DFT results

Q: What does PET-OMat-S (machine-learned potential) give for the (010) surface of Cd2ZnS2Te in Cm (4.1 Å film)?
A: The surface energy γ is 0.2 J/m².